Calculations on O-site C near the a-SiO₂/a-InGaZnO₄ interface (1.7 Å into the amorphous InGaZnO4 from interface 1) with TASK (remark: one site in one model; a metastable level in HSE06; the glass itself may hold the carrier; includes a wider rearrangement of the stack; an unsure charge correction; the same calculation in HSE06 missed its lab check) yield an Et − Ev (+5/+4), a-InGaZnO₄ of 0.65 eV.